Calculated properties

PBEsol predicts that NiRuTa2Si2 (#160) has a C13 of 139.6 GPa, a C33 of 340.7 GPa, a C44 of 83.54 GPa, a Poisson's ratio (Hill) of 0.314, a longitudinal sound speed in the polycrystalline material of 5.617 km s⁻¹ and a transverse sound velocity vt of the polycrystalline aggregate of 2.927 km s⁻¹.
PBEsol gives RhLaSr2 (#160) a C13 of 10.61 GPa, a C33 of 35.14 GPa, a C44 of 6.41 GPa, a Poisson's ratio (Hill) of 0.316, a longitudinal sound speed in the polycrystalline material of 2.689 km s⁻¹ and a transverse sound velocity vt of the polycrystalline aggregate of 1.394 km s⁻¹.
PBEsol predicts that KIrS2 (P-3m1) has a C13 of 39.03 GPa, a C33 of 111.5 GPa, a C44 of 31.02 GPa, a Poisson's ratio (Hill) of 0.273, a longitudinal sound speed in the polycrystalline material of 4.646 km s⁻¹ and a transverse sound velocity vt of the polycrystalline aggregate of 2.598 km s⁻¹.
PBEsol gives Ba2HfSe4 (I4/mmm) a C13 of 27.19 GPa, a C33 of 102.4 GPa, a C44 of 17.56 GPa, a Poisson's ratio (Hill) of 0.293, a longitudinal sound speed in the polycrystalline material of 3.800 km s⁻¹ and a transverse sound velocity vt of the polycrystalline aggregate of 2.058 km s⁻¹.
r²SCAN gives PdPt4Fe5 (#123) a C13 of 165.0 GPa, a C33 of 298.4 GPa, a C44 of 100.4 GPa, a maximum local spin moment of 3.288 μ_B, a Poisson's ratio (Hill) of 0.324 and a longitudinal sound speed in the polycrystalline material of 4.762 km s⁻¹.
rVV10 gives Au2BrI (#101) a C13 of 17.76 GPa, a C33 of 28.30 GPa, a C44 of 8.53 GPa and a Poisson's ratio (Hill) of 0.348.
PBEsol predicts that Zn2IrMg (#139) has a C13 of 121.7 GPa, a C33 of 185.5 GPa, a C44 of 89.60 GPa, a Poisson's ratio (Hill) of 0.323, a longitudinal sound speed in the polycrystalline material of 4.558 km s⁻¹ and a transverse sound velocity vt of the polycrystalline aggregate of 2.332 km s⁻¹.
PBEsol gives Li2TeF6 (#162) a C13 of 41.95 GPa, a C33 of 96.28 GPa, a C44 of 41.91 GPa, a Poisson's ratio (Hill) of 0.263, a longitudinal sound speed in the polycrystalline material of 4.880 km s⁻¹ and a transverse sound velocity vt of the polycrystalline aggregate of 2.767 km s⁻¹.